DFT results

DFT (r2SCAN) gives P_{O} in zincite (ZnO) (charge -1, C3v symmetry, atom: the defect's P, with 4 Zn as neighbours) a single-atom (Einstein) wavenumber (stiffest axis, with all other atoms held) of 379 cm-1, a single-atom (Einstein) wavenumber (middle axis, with all other atoms held) of 378 cm-1 and a single-atom (Einstein) wavenumber (softest axis, with all other atoms held) of 368 cm-1.
r2SCAN ΔSCF on r2SCAN+rVV10 geometries gives an F atom (bonded to C, and to Ti of the surface) of intact adsorbed hexafluoroacetylacetone (enol) on bare C54-TiSi2(001) (coverage 0.64 per nm²) (remark: not checked against measurements; the thin slab distorts; the surface is metastable, as it has a lower form) a core-level F 1s binding-energy shift (relative to F bonded to C in gaseous Hhfac, a mean over 3 such atoms, after adding the adsorbate-free surface's work function) of -2.37 eV, an initial-state part of the F 1s shift (relative to F bonded to C in gaseous Hhfac, a mean over 3 such atoms, after adding the adsorbate-free surface's work function) of 0.29 eV and a final-state (screening) part of the F 1s shift (relative to F bonded to C in gaseous Hhfac, a mean over 3 such atoms, after adding the adsorbate-free surface's work function) of -2.66 eV.
r2SCAN+rVV10 predicts that initially clean Rh(111) after adsorption of 12.1 I atoms per nm² (lateral cell area of 0.75 nm²) (remark: a rebuilt layer, which a real surface needn't reach; from a provisional projection; r2SCAN+rVV10's magnetism here may be an artefact) has a mean I-Rh ICOHP (added I bonded to 1 Rh) of -2.36 eV and a mean I-Rh bond order ICOBI (added I bonded to 1 Rh) of 0.55.
r2SCAN with semicore states gives an O atom (bonded to 1 In and 2 Ga at 1.87 to 2.29 Å) in amorphous In-Ga-Zn oxide (In:Ga:Zn = 2:3:1) (defect-free, quenched sample 5) (remark: such values missed their lab check; a learned potential made the glass) a quadrupole coupling C_Q of ¹⁷O of 5.70 MHz.
hybrid DFT (HSE06) predicts that NO on P's site in free-standing monolayer phosphorene (remark: such sites, shapes and spins missed their lab check) has a net spin moment (charge 0) of 0.0 μB and a net spin moment (charge -1) of 1 μB.
r2SCAN molecular dynamics gives one impact of a neutral 15 eV Ar atom on initially bare W(110) after adding 14.2 F per nm² (incident along the normal, aimed at a point 0.1 Å from the middle of the widest gap between the top atoms, on a line that passes 1.92 Å from F 1.6 Å above the top and 1.74 Å from F 1.2 Å above the top, slab at 0 K, depths below the host's highest atom, negative above it) (remark: one trajectory, not a mean) a kinetic energy of the slab (at 1.3 fs) of 0.00 eV, a kinetic energy of the slab (at 8.9 fs) of 0.00 eV, a kinetic energy of the slab (at 16.6 fs) of 0.02 eV, a kinetic energy of the slab (at 24.4 fs) of 0.42 eV, a kinetic energy of the slab (at 35 fs) of 2.78 eV and a kinetic energy of the slab (at 41.5 fs) of 3.73 eV.
PBEsol (partly with r2SCAN force constants) + T-matrix and Boltzmann transport predicts that B_{In} in wurtzite InN (P63mc) (charge +1, 1 unpaired electron, off-site B, no free-carrier scattering, 1×10²⁰ cm⁻³, direction-averaged) (remark: the same calculation in r2SCAN missed its lab check on dopants that give free carriers; the defect's scattering is probably a little low; leaves out scattering by the defect's spin or reorientation; from a small supercell, whose images affect the defect strongly; the host's gap nearly or wholly closes in this functional; sensitive to a small gap between the defect's levels) has a reduction of the lattice thermal conductivity at 300 K of 63 % and an added thermal resistivity at 300 K of 15 m K/kW.
r2SCAN-D4//ωB97X-D3(BJ) predicts that the gas-phase dissociative electron attachment e⁻ + LaH(OEt)2 → LaH(OEt) + OEt⁻ (remark: not checked against measurements) has a thermochemical threshold energy at 0 K of 3.02 eV.
one-shot HSE06 on r2SCAN+rVV10 orbitals and geometries gives a free-standing (111) slab of polar orthorhombic (Pca21) HfO2 with 6 cation layers (polarization along c, 1×2 surface cell, positive and negative polar surfaces bearing 2 OH⁻ and 2 H⁺ respectively, La-doped (2 on Hf sites, with 1 O vacancy, per 90 Å² cell), dopants in the surface cation layer on the positive side) (remark: the same calculation in r2SCAN+rVV10 missed its lab check) a segregation energy from the film's middle (negative if favorable) of -2.375 eV per La.
DFT (r2SCAN) gives a Zn atom (bonded to 4 O; 3.44 Å from the defect) at an O vacancy with one H 2.2 Å away (charge -1; as H on metal; the missing O was bonded to 2 Ga and 1 Zn; the metals nearest to the vacant site are Ga at 1.6 Å, Ga at 1.6 Å, Zn at 2.1 Å, Ga at 3.2 Å and Zn at 3.4 Å) in InGaZnO4 quenched into the amorphous state at 3 K ps⁻¹ (remark: not checked against measurements; a learned potential made the glass; metals trap two of the electrons, and in HSE06 such forms are almost never as stable as charge +1; without the cell's charged background, about 0.2 eV higher per unit of positive charge; with the core hole its sign may differ) an initial-state Zn 1s binding-energy shift (relative to its element's mean in the defect-free film) of 0.11 eV and an initial-state Zn 1s binding-energy shift (relative to the same atom without the defect) of -0.02 eV.
HSE06 on r2SCAN geometries predicts that an H atom (of a hydroxyl; nearest O at 0.983 and 1.90 Å; its O has Ga at 2.03 Å (which has 5 O), Ga at 2.06 Å (5 O), In at 2.49 Å (5 O)) at interstitial H (charge -1; as a hydroxyl; nearest metals Ga at 2.4 Å, Ga at 2.5 Å, Ga at 2.6 Å, Ga at 3.0 Å and In at 3.1 Å) in amorphous phase of In-Ga-Zn-O with 1:4:1 cation stoichiometry (remark: such values missed their lab check, which had only other elements; a learned potential made the glass; metals trap two of the electrons, and in HSE06 such forms are almost never as stable as charge +1) has a quadrupole coupling C_Q of ²H of 0.238 MHz and a field-gradient asymmetry η of 0.06.
RPBE//rev-vdW-DF2 predicts that the reaction Ni(CH2CHCH2)Cp(g) + 2 chd(g) → Ni(s) + 10/3 C6H6(g) + 3 H2(g) (chd: 1,3-cyclohexadiene) (remark: this method missed its lab check, putting depositions too far uphill) has an electronic reaction energy of -1.82 eV, a reaction free energy with each gas at 1 bar (200 °C) of -4.10 eV, a reaction free energy with each gas at 1 bar (300 °C) of -4.46 eV and a reaction free energy with each gas at 1 bar (400 °C) of -4.83 eV.
ωB97X-D3(BJ) gives the gas-phase ligand exchange Mo(CH3)2F4 + Al(CH3)3 → Mo(CH3)3F3 + Al(CH3)2F a Mo-C distance (new bond in the first product) of 2.16 Å, a Mo-C Mayer bond order (new bond in the first product) of 1.05, a Hirshfeld charge on the Mo in the first product of 0.91 e, a Al-F distance (new bond in the second product) of 1.67 Å, a Al-F Mayer bond order (new bond in the second product) of 1.06 and a Hirshfeld charge on the Al in the second product of 0.65 e.
r2SCAN-D4/SMD//B3LYP-D4 with 12 explicit outer waters gives the acid ionization of [La(NH2OH)(H2O)7]³⁺ in water to H⁺ and the conjugate base [La(NH2OH)(OH)(H2O)6]²⁺ (ligand, in any protonation state: hydroxylamine) (remark: the same calculation in ωB97M-V/SMD missed its lab check; the method's mean absolute error on like measurements is 2.6 log units) a pKa at 25 °C of 7.0.
rev-vdW-DF2//r2SCAN+rVV10 predicts that HBr on the clean (11-20) surface of 4H-polytype SiC (molecularly adsorbed at 0.93 per nm²) (remark: the same calculation in r2SCAN+rVV10 missed its lab check; at best metastable, as a reacted form is lower in r2SCAN+rVV10) has an adsorption energy (negative if bound) of -0.57 eV.
HSE06-D3(BJ) on r2SCAN+rVV10 geometries gives a bilayer of GaSe-type Ga2SSe (Se-Ga-Ga-S from the bottom) on SnS2 midway between AbC AbbA and AbC BccB stacking (bottom-up stacking notation, uppercase anions, strained into a commensurate 1×1 cell) (remark: not checked against measurements; sensitive to the layer spacing, which this method didn't relax) an energy relative to AbC AbbA stacking of 22.88 meV per unit cell.